r²SCAN predicts that a defect pair of Ca replacing Al and a H interstitial (Ca_Al–Hᵢ) in alpha-Al₂O₃ [R3̄c] (charge 0, atom: Ca with 6 O at 2.07 to 2.37 Å, part of the defect) has a Bader charge of Ca (ground state) of 1.50 e. r²SCAN predicts that Ca diffusion by exchange with a vacancy in NbC [Fm3̄m] (on Nb's site, paired with a vacancy of Nb) has a Bader charge of Ca (in the lowest state) of 1.27 e, a magnetic moment of Ca (in the lowest state) of 0 μB, a relaxation volume (in the lowest state) of 2.2 Å³ and a shortest Ca-C distance (in the lowest state) of 2.33 Å. r²SCAN gives Ca diffusion by exchange with a vacancy in Ta₂N [P3̄1m] (on Ta's site, paired with a vacancy of Ta) a Bader charge of Ca (at the transition state) of 1.20 e, a magnetic moment of Ca (at the transition state) of 0 μB, a relaxation volume (at the transition state) of 4.8 Å³ and a shortest Ca-N distance (at the transition state) of 2.25 Å. r²SCAN gives Ca diffusion by exchange with a vacancy in IrSi [Pnma] (on Si's site, paired with a vacancy of Si, axes b < a < c) a Bader charge of Ca (in the lowest state) of 1.36 e, a magnetic moment of Ca (in the lowest state) of 0 μB, a relaxation volume (in the lowest state) of 3.5 Å³, a shortest Ca-Ir distance (in the lowest state) of 2.70 Å and a shortest Ca-Si distance (in the lowest state) of 3.10 Å.